Calculated properties

At the DFT (PBEsol) level, In2AlGaAs4 in P3m1 (external pressure of 3 GPa) shows a calculated band-gap energy of 0.2 eV.
According to DFT (LDA), Ba2VRuO6 in P4/mmm (+2.4% [100]/[001] shear strain) has an electronic density of states near the Fermi level (within about 0.2 eV) of 0.472 states/eV per atom and a largest single-site spin moment (m_max) of 0.674 Bohr magnetons.
At the DFT (LDA) level, hexagonal diamond Si shows a softest optical mode frequency at q = 0 (negative if unstable) of 99.62 cm⁻¹.
At the HSE06@PBE level, α-cristobalite SiO2 in P41212 (uniaxially strained by -1% along [110]) shows a calculated band-gap energy of 7.4 eV. In the lab, unstrained SiO2 (phase not stated) shows a band gap of 9.0 eV (300 K).
At the DFT (PBE) level, a nanosheet of ordered WSe1.5Te0.5 (ε_biax = +1% in plane) (remark: doubtful) shows an EA of 3.9 eV.
At the DFT (LDA) level, YAlO3 in R32 shows a calculated direct gap Eg,dir of 4.322 eV.
At the MACE-MPA-0 (machine-learned potential) level, Y2GeSiO7 in Cm ((010) plane strained biaxially by +0.75%) shows an energy relative to the unstrained structure of 0.947 meV per atom and a mean in-plane normal stress in the tension-positive convention of 1.447 GPa.
According to PET-MAD-S 1.6 (machine-learned potential), AlInGa2O6 in P-3m1 has a cell volume per atom of 11 Å3/atom.